DFT (r2SCAN) gives O interstitial defect in a low-density amorphous InGaZnO4 network (5.53 g cm⁻³) (at a site where it rests at charge 0 as a peroxide ion, with O bonded to Zn at 2.05 Å, Zn at 2.05 Å, Zn at 2.35 Å, and O bonded to Zn at 2.14 Å, In at 2.20 Å, In at 2.26 Å) (remark: a learned potential made the glass; not checked against measurements, and a related check on crystals missed; a single hole may be bound too weakly; one site in one model) a charge-state transition level (0/-) under the CBM of 0.76 eV, a charge-state transition level (-/2-) under the CBM of 0.89 eV, a charge-state transition level (0/-) referenced to the VBM of 0.64 eV and a charge-state transition level (-/2-) referenced to the VBM of 0.51 eV.